DFT results

| Crystal | Space group | Case | Method | Remark | Result |
|---|---|---|---|---|---|
| TaNb₃V₄Al₄ | Pmm2 | +0.5% biaxial strain in the (001) plane | WC | - | density of states within about 0.4 eV of the Fermi energy 0.898 states/eV per atom |
| ScHfTi₂N₄ | P2/m | - | MS2 | doubtful: it includes the strain energy of another functional's geometry | E_form -1.91 eV/atom |